Task: estimate the PET-OMat-S (machine-learned potential) result for V6Mn4CoPd [I4/mmm].
Answer: shear modulus (VRH average) 72.11 GPa, VRH-averaged elastic modulus E 193.5 GPa, highest phonon frequency at q = 0 for the cell used in the calculation 316.5 1/cm, formation energy referenced to the P4/mmm phases of V3Mn2Co and V3Mn2Pd 37.46 meV per atom, Poisson's ratio (Voigt–Reuss–Hill average) 0.342 and longitudinal wave speed c_L in a polycrystal 6.235 km s⁻¹

Q: What does PET-OMAD-S (machine-learned potential) give for trigonal ZrVCSi [P-3m1, no. 164]?
A: The shear modulus (VRH average) is 111.0 GPa, the VRH-averaged elastic modulus E is 274.0 GPa, the second-order elastic constant C11 is 287.7 GPa, the second-order elastic constant C12 is 101.0 GPa, the second-order elastic constant C13 is 119.1 GPa and the second-order elastic constant C33 is 295.0 GPa.